{"formula": "Ni12AlSi3", "sg": "P4/mmm", "xc": "r2SCAN+rVV10", "remark": "doubtful: it includes the strain energy of another functional's geometry", "heat of formation [eV/atom]": -0.44}
{"formula": "Rh5Si2Ge", "sg": "Pbam", "xc": "HSE", "heat of formation [eV/atom]": -0.85}
{"formula": "kusachiite (Bi2CuO4)", "xc": "GGA-PBEsol", "remark": "not the ground state", "heat of formation [eV/atom]": -1.08}
{"formula": "LuNiPb", "sg": "P-62m", "xc": "DFT-LDA", "remark": "doubtful: it includes the strain energy of another functional's geometry", "heat of formation [eV/atom]": -0.43}
{"formula": "Hf3TaSe8", "sg": "P2/m", "xc": "rVV10", "heat of formation [eV/atom]": -1.12}
{"formula": "Ca4In3", "sg": "R-3", "xc": "PET-OMat-S (machine-learned potential)", "heat of formation [eV/atom]": -0.42}
{"formula": "ScBN2", "sg": "P3m1", "xc": "r²SCAN", "heat of formation [eV/atom]": -0.84}
{"formula": "AgCuGa2Se4", "sg": "Amm2", "xc": "PBEsol+D3(BJ)", "heat of formation [eV/atom]": -0.30}